Simulation summary

| Compound | Space group | System | Theory | Lowest optical phonon frequency at Γ (imaginary shown as negative) [cm⁻¹] |
|---|---|---|---|---|
| CdO | Fm-3m | +1.6% uniaxial strain along [110], other dimensions held | PBEsol | 226.3 |
| Ba3Zr3In2N2 | P-4m2 | - | PET-MAD-S 1.6 (machine-learned potential) | -318.6 |